| formula | space group | system | functional | remark | result |
|---|---|---|---|---|---|
| originally adsorbate-free Si(111) in the (2×2) adatom/rest-atom reconstruction, with 3.9 I nm⁻² added by adsorption | - | removal of one surface atom as SiI2(g), 1.53 nm^2 surface supercell | HSE06//r2SCAN+rVV10 | not checked against measurements; a rebuilt layer, which a real surface needn't reach; an upper bound | energy of removal at the most favourable site found, using surface ligands where any are needed 4.32 eV |
| molybdenum (Mo) | Im-3m, no. 229 | Cl-Cl pair (Cl on Mo's site), supercell of 108 sites, pair 2.78 Å apart on sites 2.73 Å apart, no host atom adjacent to both | RPBE on rescaled r2SCAN geometries | the same calculation in r2SCAN missed its lab check on indium's pairs in Cu and Ag | Eb (positive if bound) 0.866 eV |
| amorphous indium gallium zinc oxide with an atomic ratio of In:Ga:Zn = 1:4:1 | - | Ga atom (neighbours O at 1.81, 1.85 and 1.87 Å; H at 1.63 Å; nearest metal Ga at 3.00 Å; 1.63 Å from the defect) at an O vacancy holding two H (charge +2; as one H on metal and a hydroxyl; the missing O was bonded to 3 Ga and 1 Zn; nearest metals Ga at 1.8 Å, Ga at 2.0 Å, Ga at 2.4 Å, Zn at 2.7 Å and Ga at 3.5 Å) | HSE06 ΔSCF on r2SCAN geometries | not checked against measurements; a learned potential made the glass; without the cell's charged background, about 0.2 eV higher per unit of positive charge | Ga 2p core-level shift (CLS) from the mean Ga binding energy in the pristine film -0.02 eV |
| SiCl3I/Ti5Si3(0001) with mixed Si/Ti termination | - | - | detailed balance with unit sticking on RPBE//rev-vdW-DF2 | the same calculation in rev-vdW-DF2 missed its lab check on binding energies; the program warned about an electronic state | lg(k_des/s⁻¹) at T = 200 °C 5.7; lg(k_des/s⁻¹) at T = 300 °C 7.6; lg(k_des/s⁻¹) at T = 400 °C 8.9 |
| Q³ α-cristobalite SiO2(101) surface (4.9 SiOH nm⁻²) | - | band of the Si-O stretch of OH bonded to Si (mixed with the bend of OH bonded to Si; motion of the slab's own bonds; the lower in wavenumber of 2 such; 2 modes per cell) at the reacting site before the step O-SiMe3* + ZrCp(NMe2)3 → O-Zr(C5H5)(NMe2)2* + SiMe3(NMe2) (earlier: SiMe3(NMe2) binds at O-H and loses NMe2 as HNMe2), supercell cross-section 1.6 nm² | r2SCAN+rVV10 | such values missed their lab check in r2SCAN+rVV10 | lowest harmonic frequency in the band 892 cm^-1; highest harmonic frequency in the band 910 cm^-1; harmonic IR band position for out-of-plane polarization 907 cm^-1; ν̃_harm for in-plane polarised light 897 cm^-1 |
| polar orthorhombic ZrO2 (space group Pca2_1) with 3.12% of the cations replaced by Mg and 3.12% by Mo | - | at zero stress, one Zr30MgMoO64 SQS realization, spatially uniform switching, roles of polar and spacer layers exchanged | r2SCAN+rVV10 | the band's highest image may be no saddle; another path to the same state is lower | cell volume per cation at the saddle point 36.76 Å³; calculated bandgap (at the transition state) 2.70 eV |
| θ-TaN(0001), with a full layer of NH in the places of the next N | - | Cl atom (in ClMoO2; bonded to Mo; accepting 2 H bonds from N) of the adsorbed product of the step N-H* + MoO2Cl2 → N-MoO2Cl* + HCl, adsorbed at a surface density of 1.12 × 10¹⁴ per cm² | r2SCAN ΔSCF on r2SCAN+rVV10 geometries | its lab check passed, but had no case like this; an idealized termination; the program warned about the relaxation's electronic state; the slab is probably too thin, so it may be 0.4 eV off; the product may have lower forms | binding energy of the Cl 2p3/2 photoemission line (zero at the Fermi level, calibrated using one measured line) 199.06 eV |
| gaseous RuFCl3 | - | name: trichlorofluororuthenium | binary-encounter-Bethe (BEB) theory on G0W0 levels//ωB97X-D3(BJ) | not checked against measurements; a ground state's spin is unsure | total EI cross section (100 eV) 15.7 Å²; total EI cross section (200 eV) 12.8 Å²; total EI cross section (500 eV) 7.62 Å²; total EI cross section (1000 eV) 4.65 Å² |
| amorphous InGaZnO4 | - | Ga atom (bonded to 5 O; 3.53 Å from the defect) at an O vacancy with one H 4.1 Å away (charge -1; as H on metal; the missing O was bonded to 2 Ga and 1 Zn; the metals nearest to the vacant site are In at 2.0 Å, In at 2.1 Å, In at 2.4 Å, Ga at 2.8 Å and Ga at 3.5 Å) | LAK on r2SCAN geometries | such values missed their lab check; a learned potential made the glass; it may ionize in a larger cell; metals trap two of the electrons, and in HSE06 such forms are almost never as stable as charge +1 | gallium-71 quadrupolar coupling C_Q 30.1 MHz |
| SiCl2OC(CH3)(CHC(CH3)(O)) adsorption on Co/Si-terminated CoSi2(110) | - | - | RPBE//rev-vdW-DF2 | the same calculation in rev-vdW-DF2 missed its lab check | ΔE_form against gas-phase CH4, H2O, SiH4, HCl and H2 4.26 eV |
| SiH2I2(ads) → SiHI2(ads) + H(ads) on Mo3Si(110) (Si termination, Br precoverage 7.4 nm⁻²) | - | cell cross-section 1.35 nm^2 | rev-vdW-DF2 | this method missed its lab check on clean surfaces' barriers; the layer rearranges into a higher form than its reference, and a lower one may exist; only an estimate, as no saddle converged | forward activation barrier from the adsorbed reactant 0.87 eV |
| 4H-SiC | P63mc | Al on Si's site next to a vacancy of C, in its lowest form at each charge | DD-r2SCAN | the spin is unsure; not checked against measurements | lowest eigenvalue of the elastic dipole tensor in charge state -1, with the Fermi level at the VBM (positive for lattice expansion) -11.1 eV; second-largest principal value of the elastic dipole tensor Pij at q = -1 with the Fermi level at the valence band edge (positive sign for expansion) -3.7 eV; P1 in the -1 charge state for EF = Ev (elastic dipole principal values ordered P1 ≥ P2 ≥ P3, positive for dilatation of the crystal) 19.3 eV |
| InN (space group P63mc) with 1.39% Si occupancy of the In sites (4.5×10²⁰ Si atoms per cm³) | - | regularly spaced neutral dopants, constrained to the pristine r2SCAN cell, no SO coupling | LAK on r2SCAN geometries | not checked against measurements | εF − εc 1.168 eV |
| beta-silicon nitride | P63/m, no. 176 | hafnium atom occupying a silicon lattice site paired with a silicon-on-nitrogen antisite, charge 0, spin 1/2, on the N site with 3 Si at a mean 1.74 Å, about C1 symmetry, nucleus: Si with 3 N at 1.74 to 1.76 Å and 1 Si at 2.35 Å, 2.35 Å from the atom with the most spin | HSE06 | the isotropic part lacks core polarization | isotropic ²⁹Si hyperfine parameter A_iso 17.5 MHz; anisotropic ²⁹Si hyperfine constant b (A∥ = a + 2b) 1.47 MHz |
| MgO | Fm-3m | recoiling O atom, bonded to 6 Mg, 184-atom cell at 0 K, kicked along [0.63 1 -0.58], 40° from pointing at a bonded neighbour, on a line that passes 0.9 Å from the Mg atom 3.5 Å ahead, one trajectory after a recoil of 81 eV | PBEsol on r2SCAN geometries | not checked against measurements | excess energy of the relaxed damaged cell over the undamaged cell 9.34 eV |
| titanium monocarbide (TiC) | Fm-3m, no. 225 | scandium diffusing by the vacancy mechanism, substitutional on the Ti site, paired with V_Ti | PBEsol on r2SCAN geometries | not checked against measurements; an upper bound; a lower path may be missing; activation energies built on it missed their lab check | migration energy for three-dimensional diffusion 6.55 eV; maximum saddle-point energy of the dopant-moving jumps, with the lowest dopant–vacancy pair as zero 3.99 eV |
| amorphous indium gallium zinc oxide with an atomic ratio of In:Ga:Zn = 2:1:2 | - | In atom (bonded to 6 O at 2.10 to 2.33 Å), pristine, quenched model 7 | r2SCAN | such values missed their lab check, which had only other elements; a learned potential made the glass | C_Q (e²qQ/h) of ¹¹⁵In -218 MHz; electric field gradient asymmetry parameter 0.31 |
| GeO2 layer on the (001) surface of germanium | - | O atom (bonded to 2 Ge at 1.72 to 1.79 Å with an angle of 136°; 4.2 Å from the defect's centre; 1.5 Å into the amorphous GeO2 from the interface) at interstitial H (charge -1; 3.9 Å into the amorphous GeO2 from the interface) in a stack | r2SCAN ΔSCF on HSE06 geometries | atoms' shifts narrowly missed their lab check; one small model of the interface; a bond of the stack has broken | XPS binding-energy shift of O 1s from the same atom's defect-free value -0.35 eV |
| an isolated pair of neutral Os and Tl atoms | - | lowest electronic state found | scalar-relativistic r2SCAN | - | energy spacing of the two most stable electronic configurations identified at an interatomic distance of 1.5 Å 0.21 eV; energy spacing of the two most stable electronic configurations identified at an interatomic distance of 1.6 Å 0.37 eV; energy spacing of the two most stable electronic configurations identified at an interatomic distance of 1.8 Å 0.01 eV; energy spacing of the two most stable electronic configurations identified at an interatomic distance of 2.2 Å 0.39 eV; energy spacing of the two most stable electronic configurations identified at an interatomic distance of 2.4 Å 0.39 eV |
| GaSb (F-43m) with a substitutional germanium concentration of 1.1×10²¹ cm⁻³ (6.25% of the antimony sublattice) | - | periodic dopant array, charge state q = 0, cell fixed to the undoped r2SCAN+rVV10 lattice, no SOC | TASK on r2SCAN geometries | not checked against measurements | energy shift of the top of the valence band on doping, with the cores of the host atoms lined up 0.113 eV; spectral weight PKm(k) of the valence band edge state 99 %; VBM weight on Ge 4.3 %; doping-induced conduction band edge shift (aligned at the host cores) 0.055 eV; CBM spectral weight 99 %; CBM weight on Ge 3.1 % |
| o-hafnium dioxide | Pca21, no. 29 | fluorine atom occupying an oxygen lattice site paired with a hydrogen interstitial, charge -1, spin 1/2, on the O site with 3 Hf at a mean 2.10 Å, about C1 symmetry, nucleus: O with 3 Hf at 2.07 to 2.15 Å, 2.07 Å from the atom with the most spin | HSE06 | this charge is never the stable one; the electron may be partly the host's own | smallest-magnitude principal value of the ¹⁷O hyperfine tensor -5.42 MHz; principal component of A(¹⁷O) with the second-largest magnitude -5.60 MHz; ¹⁷O principal hyperfine coupling constant (largest in magnitude) -21.6 MHz; core contribution to the ¹⁷O Fermi contact term 3.70 MHz |
| monoclinic zirconium oxide | - | germanium atom occupying a zirconium lattice site paired with a nitrogen atom occupying an oxygen lattice site, charge +3, on the O site with 3 Zr at 2.05 to 2.16 Å, atom: Ge with 4 O at 1.82 to 1.90 Å and 1 N at 1.89 Å, part of the defect | r2SCAN | - | ground-state q_Bader(Ge) 2.39 e |
| sapphire (aluminium oxide) | - | nitrogen atom occupying an oxygen lattice site, total spin moment of 0 μB in the +3 charge state and 1 μB in the +2 charge state | DD-r2SCAN | it has rearranged away from the named sites; a lower electronic state was found; such values missed their lab check | vertical emission energy for radiative capture of an electron by the defect in charge state +3 2.71 eV; vertical optical transition energy for hole ionization at q = +3 7.44 eV |
| non-crystalline In-Zn oxide of metal composition In:Zn = 1:2 | - | O atom (neighbours Zn at 2.04 Å (which has 4 O), Zn at 2.09 Å (4 O), In at 2.11 Å (5 O), In at 2.15 Å (6 O)), pristine, quenched model 3, 1 eV broadening, energies calibrated against the measured ZnO peak | LAK with a full core hole on r2SCAN geometries | such values missed their lab check; a learned potential made the glass | oxygen K-edge XAS onset (0.25 Mb cross-section threshold) 531.64 eV; O K-edge XAS intensity-weighted average energy (IWAE, 528–548 eV) 538.42 eV; O K-edge XAS peak position (1st of 3 peaks) 534.5 eV; energy of the 2nd of 3 peaks in the O K-edge XANES 538.5 eV; photon energy at the 3rd of 3 O K-edge absorption maxima 541.4 eV |
| amorphous indium gallium zinc oxide with an atomic ratio of In:Ga:Zn = 2:3:1 | - | O atom (bonded to 2 In, 1 Ga and 1 Zn at 1.93 to 2.21 Å), pristine, quenched model 5 | HSE06 on r2SCAN geometries | such values missed their lab check; a learned potential made the glass | ¹⁷O quadrupole coupling C_Q (eQV_zz/h) -2.15 MHz |
| cyclo[C(CH3)(SiH3)CHCHCHCH]* → cyclo[C(CH3)(SiH2)CHCHCHCH]* + H* step on ZrSi2(021) (Si termination, axes c < a < b) | - | - | harmonic transition-state theory on r2SCAN+rVV10//rev-vdW-DF2 | the same calculation in rev-vdW-DF2 missed its lab check on barriers | base-10 logarithm of the forward reaction rate constant in s⁻¹ at 200 °C 11.2; base-10 logarithm of the forward reaction rate constant in s⁻¹ at 300 °C 11.6; base-10 logarithm of the forward reaction rate constant in s⁻¹ at 400 °C 11.8; log10 of the site-normalized backward rate constant in s⁻¹ at unit coverages, 300 °C 2.0; log10 of the reaction probability per incident gas molecule at 300 °C 0.0 |
| zinc-blende indium(III) phosphide | F-43m, no. 216 | technetium atom occupying an indium lattice site, total spin moment of 1 μB in the +1 charge state and 0 μB in the 0 charge state | HISS | such values missed their lab check | relaxation energy in charge state +1, from the equilibrium geometry of charge state 0 0.11 eV; Huang–Rhys factor for lattice relaxation after the charge-state change 0 → +1, evaluated in charge state +1 5.2; effective phonon energy ħΩ in charge state +1, along the +1/0 configuration coordinate 19 meV; relaxation energy in charge state 0, from the equilibrium geometry of charge state +1 0.12 eV; Huang–Rhys factor for lattice relaxation after the charge-state change +1 → 0, evaluated in charge state 0 5.2; effective phonon energy ħΩ in charge state 0, along the +1/0 configuration coordinate 20 meV |
| amorphous In-Ga-Zn oxide (In:Ga:Zn = 2:2:1) | - | O atom (neighbours Ga at 1.86 Å (which has 5 O), Ga at 1.90 Å (5 O), Zn at 2.02 Å (5 O)), defect-free, quenched sample 5, 1 eV broadening, energy scale calibrated to ZnO's measured peak | r2SCAN with half a core hole | such values missed their lab check; a learned potential made the glass | oxygen K-edge XAS onset (0.25 Mb cross-section threshold) 532.26 eV; O K-edge XAS intensity-weighted average energy (IWAE, 528–548 eV) 539.42 eV; O K-edge XAS peak position (1st of 4 peaks) 535.4 eV; energy of the 2nd of 4 peaks in the O K-edge XANES 537.8 eV; photon energy at the 3rd of 4 O K-edge absorption maxima 541.9 eV; location of the 4th of 4 maxima in the O K-edge absorption cross-section 545.6 eV |
| Ni(tmeda)Cl2* + AlH3* → Ni(tmeda)Cl* + AlH3Cl* over Al-terminated Ni2Al3(10-11) | - | tmeda: tetramethylethylenediamine | r2SCAN+rVV10//rev-vdW-DF2 | the same calculation in rev-vdW-DF2 missed its lab check; an earlier saddle may be higher | activation energy relative to the separately adsorbed reactants 0.73 eV |
| amorphous Ga-Zn oxide (Ga:Zn = 5:1) | - | O atom (of a hydroxyl; neighbours Ga at 1.89 Å (which has 4 O), Zn at 2.02 Å (4 O), Zn at 2.20 Å (5 O); H at 1.007 Å; 1.01 Å from the defect) at interstitial H (charge +1; as a hydroxyl; nearest metals Ga at 2.4 Å, Zn at 2.5 Å, Zn at 2.5 Å, Ga at 2.6 Å and Ga at 2.8 Å) | HSE06 ΔSCF on r2SCAN geometries | a learned potential made the glass; without the cell's charged background, about 0.2 eV higher per unit of positive charge | O 1s core-level shift (CLS) from the mean O binding energy in the pristine film 1.21 eV |
| Si2N2O | Cmc21 | Co on Si's site, charge +1, spin 3, about C1 symmetry, nucleus: Si with 1 O at 1.61 Å and 3 N at 1.71 to 1.76 Å, 3.22 Å from the atom with the most spin, mean of 2 alike | HSE06 | - | spin density integrated over the atom's Voronoi cell 0.006 electrons; spin-up minus spin-down s occupation in the atom's PAW sphere -0.003 electrons; spin-up minus spin-down p occupation in the atom's PAW sphere -0.005 electrons; atomic d spin population ρd (PAW sphere) 0.005 electrons |
| divanadium nitride (V2N) | P-31m, no. 162 | osmium diffusing by the vacancy mechanism, on the V sublattice, in a pair with one V vacancy | RPBE on r2SCAN geometries | not checked against measurements | impurity–vacancy binding energy (positive if attractive) 0.48 eV |